Calculated properties

CsCuZn2Se3 (Ama2, orthorhombic) by a calculation of effective masses (r2SCAN on HSE06's structure, without spin-orbit coupling) -> distance from the holes' edge to the other spin's 0.00 eV